Simulation summary

1. near-interface O vacancy with 2 N substituted for 2 O beside it, for amorphous SiO2 on amorphous InGaZnO4, distance from interface 1 into the amorphous InGaZnO4: 6.4 Å: TASK (remark: one site in one model; a metastable level in HSE06; the glass itself may hold the carrier; a nearby site is lower; a lower state of another sort isn't counted; includes a wider rearrangement of the stack; an unsure charge correction; the same calculation in HSE06 missed its lab check) transition level above valence band of amorphous InGaZnO4 (+4/+3) 0.39 eV